First-principles data

Q: What does DFT (r2SCAN) give for substitutional Cl at the O site in low-density amorphous InGaZnO$_4$ (ρ = 5.53 g/cm³) (charge +1, as a chloride ion, with Cl bonded to In at 2.45 Å, Ga at 2.47 Å, In at 2.62 Å, In at 2.75 Å) (remark: a learned potential made the glass)?
A: The highest harmonic LVM wavenumber of the defect in a rigid host is 308 cm-1 and the net atomic charge of that Cl from Bader analysis is -0.66 e.

Task: estimate the DFT (r2SCAN) result for N on O's site in amorphous In-Ga oxide (In:Ga = 1:2) (charge -1, as a nitride ion, with N bonded to Ga at 1.87 Å, Ga at 1.89 Å, Ga at 1.95 Å, Ga at 2.29 Å) (remark: a learned potential made the glass).
Answer: highest harmonic LVM wavenumber of the defect in a rigid host 756 cm-1 and net atomic charge of that N from Bader analysis -1.62 e

Q: What does DFT (r2SCAN) give for one Cl atom replacing one O atom in amorphous Ga-Zn oxide (Ga:Zn atomic ratio 1:1) (charge -1, as a chloride ion, with two electrons trapped near it, with Cl bonded to Zn at 2.34 Å) (remark: a learned potential made the glass; the ion has left its site, so it's more like an interstitial near a neutral vacancy)?
A: The highest harmonic LVM wavenumber of the defect in a rigid host is 236 cm-1 and the net atomic charge of that Cl from Bader analysis is -0.71 e.

Q: What does DFT (r2SCAN) give for one N atom replacing one O atom in amorphous Ga-Zn oxide (Ga:Zn atomic ratio 1:2) (charge -1, as a nitride ion, with N bonded to Ga at 1.88 Å, Zn at 1.96 Å, Zn at 2.00 Å, Zn at 2.01 Å) (remark: a learned potential made the glass)?
A: The highest harmonic LVM wavenumber of the defect in a rigid host is 696 cm-1 and the net atomic charge of that N from Bader analysis is -1.52 e.

Task: estimate the DFT (r2SCAN) result for F occupying the oxygen site in amorphous 5:1:6 In-Ga-Zn oxide (charge +1, as a fluoride ion, with F bonded to Zn at 2.00 Å, In at 2.19 Å, Zn at 2.19 Å, Zn at 2.46 Å) (remark: a learned potential made the glass).
Answer: highest harmonic LVM wavenumber of the defect in a rigid host 416 cm-1 and net atomic charge of that F from Bader analysis -0.80 e

Task: estimate the DFT (r2SCAN) result for F occupying the oxygen site in amorphous 3:2:1 In-Ga-Zn oxide (charge -1, as a fluoride ion, with two electrons trapped near it, with F bonded to Ga at 1.90 Å, Zn at 2.07 Å) (remark: a learned potential made the glass; in a larger cell the conduction band may take its electrons).
Answer: highest harmonic LVM wavenumber of the defect in a rigid host 435 cm-1 and net atomic charge of that F from Bader analysis -0.80 e

Q: What does DFT (r2SCAN) give for a-Ga$_2$O$_3$ with interstitial F (charge -1, as a fluoride ion, with F bonded to Ga at 1.92 Å, Ga at 2.12 Å) (remark: a learned potential made the glass)?
A: The highest harmonic LVM wavenumber of the defect in a rigid host is 407 cm-1 and the net atomic charge of that F from Bader analysis is -0.80 e.

Task: estimate the DFT (r2SCAN) result for F occupying the oxygen site in amorphous 1:1:4 In-Ga-Zn oxide (charge -1, as a fluoride ion, with two electrons trapped near it, with F bonded to Zn at 2.06 Å, Zn at 2.09 Å, Zn at 2.25 Å, In at 2.42 Å) (remark: a learned potential made the glass).
Answer: highest harmonic LVM wavenumber of the defect in a rigid host 368 cm-1 and net atomic charge of that F from Bader analysis -0.81 e

Task: estimate the DFT (r2SCAN) result for F occupying the oxygen site in amorphous 2:1:1 In-Ga-Zn oxide (charge -1, as a fluoride ion, with two electrons trapped near it, with F bonded to Zn at 2.09 Å, In at 2.23 Å, Zn at 2.25 Å, In at 2.58 Å) (remark: a learned potential made the glass; in a larger cell the conduction band may take its electrons).
Answer: highest harmonic LVM wavenumber of the defect in a rigid host 313 cm-1 and net atomic charge of that F from Bader analysis -0.82 e

Q: What does DFT (r2SCAN) give for Cl occupying the oxygen site in amorphous 1:2:1 In-Ga-Zn oxide (charge +1, as a chloride ion, with Cl bonded to Zn at 2.17 Å, Ga at 2.24 Å) (remark: a learned potential made the glass)?
A: The highest harmonic LVM wavenumber of the defect in a rigid host is 318 cm-1 and the net atomic charge of that Cl from Bader analysis is -0.59 e.

Task: estimate the DFT (r2SCAN) result for interstitial F in amorphous In-Ga oxide (In:Ga = 3:1) (charge -1, as a fluoride ion, with F bonded to Ga at 2.02 Å, In at 2.40 Å, In at 2.43 Å) (remark: a learned potential made the glass).
Answer: highest harmonic LVM wavenumber of the defect in a rigid host 329 cm-1 and net atomic charge of that F from Bader analysis -0.80 e

Q: What does DFT (r2SCAN) give for O interstitial in amorphous In-Ga-O (In:Ga = 2:1) (charge -2, as an oxide ion, with O bonded to Ga at 2.00 Å, In at 2.16 Å, In at 2.16 Å, In at 2.26 Å) (remark: a learned potential made the glass)?
A: The highest harmonic LVM wavenumber of the defect in a rigid host is 540 cm-1 and the net atomic charge of that O from Bader analysis is -1.31 e.

Task: estimate the DFT (r2SCAN) result for one added water molecule (whole or as two hydroxyls) in amorphous In-Zn oxide (In:Zn = 5:1) (charge 0, as two hydroxyls, with O bonded to In at 2.14 Å, In at 2.16 Å, and O bonded to In at 2.29 Å, In at 2.29 Å, In at 2.34 Å) (remark: a learned potential made the glass).
Answer: highest harmonic LVM wavenumber of the defect in a rigid host 3125 cm-1 and ⟨q$_{Bader}$⟩ of those O atoms -1.30 e

Task: estimate the DFT (r2SCAN) result for N on O's site in amorphous In-Ga-Zn oxide (In:Ga:Zn = 5:1:3) (charge -1, as a nitride ion, with N bonded to Zn at 1.94 Å, In at 2.07 Å, In at 2.17 Å, In at 2.61 Å) (remark: a learned potential made the glass; in a larger cell the conduction band may take its electrons).
Answer: highest harmonic LVM wavenumber of the defect in a rigid host 664 cm-1 and net atomic charge of that N from Bader analysis -1.48 e

Task: estimate the DFT (r2SCAN) result for Cl occupying the oxygen site in amorphous 1:3:2 In-Ga-Zn oxide (charge -1, as a chloride ion, with two electrons trapped near it, with Cl bonded to Ga at 2.34 Å, In at 2.53 Å) (remark: a learned potential made the glass; in a larger cell the conduction band may take its electrons).
Answer: highest harmonic LVM wavenumber of the defect in a rigid host 299 cm-1 and net atomic charge of that Cl from Bader analysis -0.67 e

Task: estimate the DFT (r2SCAN) result for F occupying the oxygen site in amorphous 1:4:1 In-Ga-Zn oxide (charge +1, as a fluoride ion, with F bonded to Zn at 2.07 Å, Zn at 2.08 Å, In at 2.24 Å) (remark: a learned potential made the glass).
Answer: highest harmonic LVM wavenumber of the defect in a rigid host 357 cm-1 and net atomic charge of that F from Bader analysis -0.80 e

Q: What does DFT (r2SCAN) give for one F atom replacing one O atom in amorphous In-Zn oxide (In:Zn atomic ratio 1:2) (charge -1, as a fluoride ion, with two electrons trapped near it, with F bonded to In at 2.27 Å, In at 2.30 Å, In at 2.38 Å) (remark: a learned potential made the glass; the ion has left its site, so it's more like an interstitial near a neutral vacancy)?
A: The highest harmonic LVM wavenumber of the defect in a rigid host is 330 cm-1 and the net atomic charge of that F from Bader analysis is -0.82 e.

Task: estimate the DFT (r2SCAN) result for interstitial F in amorphous In-Ga-Zn-O with an In:Ga:Zn atomic ratio of 2:2:1 (charge -1, as a fluoride ion, with F bonded to In at 2.18 Å, Ga at 2.22 Å, In at 2.46 Å) (remark: a learned potential made the glass).
Answer: highest harmonic LVM wavenumber of the defect in a rigid host 335 cm-1 and net atomic charge of that F from Bader analysis -0.81 e

Q: What does DFT (r2SCAN) give for F occupying the oxygen site in amorphous 1:3:6 In-Ga-Zn oxide (charge -1, as a fluoride ion, with two electrons trapped near it, with F bonded to Ga at 1.86 Å, Zn at 2.23 Å, Zn at 2.33 Å) (remark: a learned potential made the glass; in a larger cell the conduction band may take its electrons)?
A: The highest harmonic LVM wavenumber of the defect in a rigid host is 458 cm-1 and the net atomic charge of that F from Bader analysis is -0.80 e.

Task: estimate the DFT (r2SCAN) result for one added water molecule (whole or as two hydroxyls) in amorphous In-Zn oxide (In:Zn = 2:1) (charge 0, as two hydroxyls, with O bonded to In at 2.20 Å, In at 2.31 Å, In at 2.40 Å, and O bonded to Zn at 2.02 Å, In at 2.26 Å) (remark: a learned potential made the glass).
Answer: highest harmonic LVM wavenumber of the defect in a rigid host 3768 cm-1 and ⟨q$_{Bader}$⟩ of those O atoms -1.27 e

Task: estimate the DFT (r2SCAN) result for Cl on O's site in amorphous Ga-Zn oxide (Ga:Zn = 1:5) (charge -1, as a chloride ion, with two electrons trapped near it, with Cl bonded to Zn at 2.31 Å, Zn at 2.31 Å, Zn at 2.43 Å, Zn at 2.72 Å) (remark: a learned potential made the glass; in a larger cell the conduction band may take its electrons; the ion has left its site, so it's more like an interstitial near a neutral vacancy).
Answer: highest harmonic LVM wavenumber of the defect in a rigid host 278 cm-1 and net atomic charge of that Cl from Bader analysis -0.66 e